Calculations on Sr2RhPt3Bi4 [P-4m2, #115] with r2SCAN+rVV10 yield a volume of 25.0 Å³/atom.
With r²SCAN, we obtain for Ba2AgAl4Si3 [P-4m2, #115] a density of 4.33 g/cm³.